## InN in P6_3/mmc, no. 194
PBE0 results
computed smallest valence-to-conduction band gap at the same k-point: 1.102 eV
experiment: InN (P63mc): band gap 0.7 eV (300 K, direct)

## InAlAsBi in Pmm2, -2% biaxial strain in the (100) plane
RPBE results
E(ε) − E(0): 7.339 meV/atom
⟨σ∥⟩ (tension positive): -1.788 GPa

## ScGaN2 in P3m1, no. 156
LDA results
computed band gap: 2.31 eV

## Mg2CdZnSe4 in P3m1, no. 156
r²SCAN results
remark: doubtful: it includes the strain energy of another functional's geometry
ΔEf: -1.12 eV/atom